Calculated properties

When a C atom (in a molecule with no bond to the surface; bonded to O and 2 C; one of 2 alike) of intact adsorbed acetylacetone (enol) on silylated SiO₂ (α-cristobalite, (101) face) with 2.4 –OSi(CH₃)₃ and 2.4 residual OH per nm² (coverage = 0.61/nm2) is calculated with r2SCAN ΔSCF on r2SCAN+rVV10 geometries (remark: not checked against measurements; one of several forms of this termination; at best metastable, as a reacted form is lower), the C 1s core-level shift (CLS) vs. C bonded to O and 2 C in gas-phase Hacac (C–O 1.25 Å, C–C 1.43–1.50 Å) is -0.47 eV, the initial-state part of the C 1s shift (relative to C bonded to O and 2 C in gaseous Hacac, C-O 1.25 Å, C-C 1.43 to 1.50 Å) is 0.40 eV and the final-state (screening) part of the C 1s shift (relative to C bonded to O and 2 C in gaseous Hacac, C-O 1.25 Å, C-C 1.43 to 1.50 Å) is -0.87 eV.
When a Si atom (bonded to 3 O at 1.61 to 1.66 Å and 1 Si at 2.41 Å; 1.3 Å from the defect's centre; 3.6 Å into the amorphous SiO2 from the interface at the Si face (0001) of 4H-SiC) at an O vacancy (charge +2; 2.7 Å into the amorphous SiO2 from the interface at the Si face (0001) of 4H-SiC) in a stack of SiO₂/4H-SiC stack with (0001) and (000-1) interfaces is calculated with r2SCAN ΔSCF on HSE06 geometries (remark: atoms' shifts narrowly missed their lab check; one small model of the interface; the frozen core made Si's shifts 12% too large in test molecules; not converged with the cell's size), the Si 2p CLS vs. the same atom with the defect absent is -0.24 eV.
When the system of one H atom and an unsupported 1H-MoS₂ monolayer with one vacant S site in its upper face (saddle-point configuration for penetration) is calculated with rev-vdW-DF2 on r2SCAN+rVV10 geometries, the M_tot (spin) is 1 μ_B.
We ran r2SCAN on one impact of a neutral 50 eV Ar atom on Si(111), with one CH3 on each top Si atom (incident along the normal, on a line that passes 1.03 Å from H 2.3 Å above the top and 1.30 Å from H 2.3 Å above the top, slab at 0 K, at the moment of the greatest force on the projectile) (remark: not checked against measurements; one trajectory, not a mean) and found that its potential energy referenced to the undisturbed surface and a distant projectile is 28.33 eV.
When an ordered monolayer of the silanetriol C18H40O3Si (O-H* + R-Si(OH)3 → O-Si(OH)2R* + H2O, R = octadecyl) on monoclinic HfO₂(-111), hydroxylated with 2.3 singly coordinated (terminal) OH and 2.3 bridging OH per nm² (4.58 molecules per square nanometre, with 2 in the computational cell) is calculated with rev-vdW-DF2 (remark: the silanes aren't cross-linked), the number of gauche defects in the chains is 0 per cell, the average number of bonds formed with the substrate is 2.5 per molecule, the average adsorbate–substrate bond length d(Si–O) is 1.73 Å and the average adsorbate–substrate bond length d(O–Hf) is 2.21 Å.
When the dissociation of adsorbed AlF into adsorbed Al and F on Rh(100) is calculated with harmonic transition-state theory on optB88-vdW//rev-vdW-DF2 (remark: the same calculation in rev-vdW-DF2 missed its lab check on barriers), the decadic logarithm of the forward rate coefficient in s⁻¹ at 200 °C is -9.2, the decadic logarithm of the forward rate coefficient in s⁻¹ at 300 °C is -5.4, the decadic logarithm of the forward rate coefficient in s⁻¹ at 400 °C is -2.8, the 300 °C reverse rate constant per site at unit coverages, log10(k/s⁻¹) is 9.5 and the log₁₀ of the surface reaction probability per collision from the gas phase at 300 °C is 0.0.
We ran r2SCAN+rVV10 on SiH₂I₂ on an a-Al₂O₃ slab with a surface density of 7.2 F per nm² (0.90 intact molecules per nm²) (remark: one small patch, and a learned potential made the glass; the surface is metastable, as it has a lower form) and found that its Bader net charge on the adsorbed molecule or its fragments is 0.09 e and its vacuum level shift ΔE_vac due to adsorption is -0.60 eV.
When gaseous MoCl4(OiPr) (name: tetrachloro(isopropoxo)molybdenum) is calculated with binary-encounter-Bethe (BEB) theory on G0W0 levels//ωB97X-D3(BJ) (remark: not checked against measurements), the peak electron-impact total ionization cross section (TICS) is 28.8 Å² and the position of the maximum in the electron ionisation cross-section is 72 eV.
We ran r2SCAN+rVV10 on rescaled rev-vdW-DF2 geometries on outward diffusive transport of H at the mixed Si–Ti termination of TiSi(210) (axes b < c < a, the most weakly bound atom of an adsorbed layer of 10.3 H atoms/nm² (10 per cell), with the others left on the surface, from its most stable site up to 2.15 Å deep to that on the surface) (remark: not checked against measurements; the saddle leads to a state with another adatom moved) and found that its overall activation barrier E_a (not ZPE-corrected) is 0.65 eV.
We ran r2SCAN+rVV10 on NbN(100) + 5.2 H/nm² (adsorbed on the bare surface) (periodic surface cell, 0.78 nm² in area) (remark: a rebuilt layer, which a real surface needn't reach) and found that its total number of ruptured back bonds in the cell is 3.
We ran r2SCAN+rVV10 on one H2O molecule in amorphous GeSe (at one cell's bottleneck, in a ring of 8 Ge and 6 Se atoms, centred 2.29 Å from the nearest atom of the undisturbed glass, closest contact O to Ge 2.09 Å) (remark: a learned potential made the glass; a lower path may be missing) and found that its diffusion jump length λ is 1.2 Å, its net displacement of the most displaced host atom in the barrier-crossing event is 2.4 Å, its saddle-point energy of that single hop relative to its higher-energy endpoint (lower-precision settings) is 0.33 eV and its saddle-point energy of that single hop relative to its lower-energy endpoint (lower-precision settings) is 0.33 eV.
We ran r2SCAN on a Ga atom (bonded to 4 O; 3.69 Å from the defect) at an O vacancy (charge +2; the missing O was bonded to 1 In and 2 Ga; nearest metals Ga at 2.1 Å, Ga at 2.2 Å, In at 2.9 Å, In at 3.3 Å and Ga at 3.4 Å) in In-Ga-O in the amorphous phase (In:Ga at. ratio 1:2) (remark: such values missed their lab check; a learned potential made the glass) and found that its C_Q(⁷¹Ga) is 16.0 MHz and its quadrupolar asymmetry parameter η_Q is 0.46.
We ran binary-encounter-Bethe (BEB) theory on G0W0 levels//ωB97X-D3(BJ) on gaseous Nb(O)Me2 (name: dimethyloxoniobium) (remark: not checked against measurements) and found that its peak electron-impact total ionization cross section (TICS) is 13.7 Å² and its position of the maximum in the electron ionisation cross-section is 73 eV.
We ran HSE06-D3(BJ)//r2SCAN+rVV10 on the etch step SOCl2(g) → 2 Cl (each on 1 In) + SO (on 1 In and 1 P) (SOCl2 breaking its S-Cl bond) on clean InP(110) surface (periodic surface cell, 1.47 nm² in area) (remark: not checked against measurements) and found that its adsorption energy E_ads prior to reaction, with negative values for exothermic adsorption is -0.66 eV and its reaction energy relative to the separated reactants is -2.32 eV.
We ran ωB97X-D3(BJ) on the reactant complex of the gas-phase insertion TiI4 + GeH2 → Ti(GeH2I)I3 (singlet) and found that its entropy relative to the separated reactants at 298 K and 1 bar is -137.8 J/(mol K), its r(Ti–H) for the extra bond linking the two reactants is 1.89 Å, its bond order (Mayer) of the additional Ti···H bonding interaction between the reactants is 0.38 and its q_Hirshfeld (first reactant fragment) is 0.04 e.
We ran PBEsol on rhodium atoms randomly occupying copper lattice sites in Al₂Cu (I4/mcm, No. 140) (36% of Cu sites, equivalent to 11.9 per 100 total lattice sites) and found that its minimum Rh–Rh nearest-neighbor distance is 2.55 Å, its d_min(Rh–Cu) is 2.39 Å, its d_min(Rh–Al) is 2.48 Å, its minimum Cu–Cu nearest-neighbor distance is 2.29 Å, its d_min(Cu–Al) is 2.50 Å and its minimum Al–Al nearest-neighbor distance is 2.69 Å.
When tantalum substituting for hafnium (Ta_Hf) in ZrHfO₄ (Pc, No. 7) (N↑ − N↓ equivalent to 1 μB at q = -2 and 0 μB at q = -3) is calculated with HSE06 (remark: one charge is never the lowest (negative U)), the trap level E_t − E_v (2-/3-) is 5.07 eV and the trap depth E_c − E_t (2-/3-) is 0.55 eV.
We ran r2SCAN on an O atom (bonded to 1 In, 2 Ga and 1 Zn; 3.36 Å from the defect) at an O vacancy with one H 2.3 Å away (charge +1; as H on metal; the missing O was bonded to 1 In, 1 Ga and 2 Zn; the metals nearest to the vacant site are Ga at 2.0 Å, Zn at 2.2 Å, Zn at 2.4 Å, In at 3.0 Å and Ga at 3.1 Å) in amorphous InGaZnO₄ (remark: not checked against measurements; a learned potential made the glass; without the cell's charged background, about 0.2 eV higher per unit of positive charge; with the core hole its sign may differ) and found that its O 1s BE shift (initial state only) vs. mean O BE of the defect-free film is 0.96 eV and its initial-state contribution to the O 1s binding energy shift, referenced to the same atom with no defect present is 0.51 eV.
When an O atom (bonded to 4 In; 3.70 Å from the defect) at an O vacancy (charge +2; the missing O was bonded to 2 In and 1 Zn; nearest metals In at 2.3 Å, Zn at 2.4 Å, In at 2.6 Å, Zn at 2.9 Å and In at 3.1 Å) in amorphous In-Ga-Zn oxide (In:Ga:Zn = 4:1:1) is calculated with LAK on r2SCAN geometries (remark: such values missed their lab check; a learned potential made the glass), the ¹⁷O NMR quadrupolar coupling parameter C_Q is -1.34 MHz.
We ran HSE06 ΔSCF on r2SCAN geometries on a substitutional rhodium impurity (Rh_C) in cubic diamond (C) (charge -1, atom: Rh with 10 C at 1.82 to 2.56 Å, part of the defect) (remark: such values missed their lab check, which had only other elements; the ground state's spin is unsure; one k-point can split like atoms by about 0.3 eV) and found that its Rh 3d XPS chemical shift vs. Rh on the C site (q = +1) is -3.89 eV.
When interstitial C in Zn4SeS3 (P-43m) (an ordered alloy, with the pure elements as reservoirs) is calculated with r2SCAN with HSE06 band edges (remark: a lower state may be missing; not checked against measurements), the formation energy for E_F in the middle of the band gap is 5.00 eV and the most stable charge state with the Fermi level at midgap is 0.00 e.
When the reaction IrCp(CO)2* → IrCp(CO)* + CO* on Ir(211) precovered with 7.7 CO per nm² (slab area 1.82 × 10⁻¹⁴ cm² per cell) is calculated with RPBE//rev-vdW-DF2, the transition-state energy relative to the gas-phase reactant is 0.80 eV and the change in transition-state energy from the clean surface, with both energies relative to the gas is 3.41 eV.
When a Zn atom (bonded to 4 O; to 5 O without the defect; 2.35 Å from the defect) at an O vacancy holding two H (charge +2; as one H on metal and a hydroxyl; the missing O was bonded to 2 In and 2 Zn; nearest metals Zn at 1.9 Å, In at 2.4 Å, Zn at 2.7 Å, In at 2.7 Å and Zn at 3.1 Å) in In-Zn-O in the amorphous phase (In:Zn at. ratio 1:2) is calculated with HSE06 on r2SCAN geometries (remark: such values missed their lab check; a learned potential made the glass), the ⁶⁷Zn C_Q is 21.0 MHz.
When a bilayer of GaSe-type Ga2SeTe (Se-Ga-Ga-Te from the bottom) on SnSe2 sliding from AbC AbbA to AbC BccB stacking (stacking sequence read from the bottom up, capital letters denote anions, lattice-matched by strain) is calculated with HSE06-D3(BJ) on r2SCAN+rVV10 geometries (remark: not checked against measurements), the change in the potential step ΔV = V(vacuum above) − V(vacuum below) is 6.8 mV and the switchable 2D polarisation (half the magnitude of the change in vertical dipole per unit area) is 0.030 pC/m.